DFT results

Zr₂TiS₆, two-dimensional structure by HSE06 hybrid DFT → computed largest energy gap near the Fermi level 1.619 eV, computed electronic gap between occupied and empty levels 1.619 eV
perovskite YGaO3 [Pnma], Zn substituting for Ga, 1 in 8 by r2SCAN meta-GGA → computed largest energy gap near the Fermi level 4.297 eV, computed electronic gap between occupied and empty levels 0.026 eV
wolframite-type ScTaO4 [P2/c] by GW (G0W0@HSE06) → computed largest energy gap near the Fermi level 6.534 eV, computed electronic gap between occupied and empty levels 6.534 eV
Cd₅ZnTe₆ [R3], selenium replacing tellurium (site 3 of 4), 1 out of 12 by v2-sregTM (remark: doubtful) → computed largest energy gap near the Fermi level 1.085 eV